First-principles data

* AgCuF6 (P312), +2.4% shear strain between [1-100] and [0001]: PBEsol strain energy 0.999 meV/atom, shear stress τ 1.085 GPa
* AgAlS2 (P3m1, No. 156), uniaxial strain ε = -1% along [11-20]: PBEsol strain energy 0.629 meV/atom, applied uniaxial stress (σ > 0 for tension) -1.118 GPa
* Hf2TiPd4P4 (Pm), -0.75% uniaxial strain along [001]: PET-OMat-S (machine-learned potential) strain energy 0.553 meV/atom, applied uniaxial stress (σ > 0 for tension) -1.429 GPa
* InAl3Sb2As2 (R3m, No. 160), under biaxial strain of -1.5% in the (0001) plane: r²SCAN strain energy 5.088 meV/atom, average in-plane stress (tensile positive) -2.013 GPa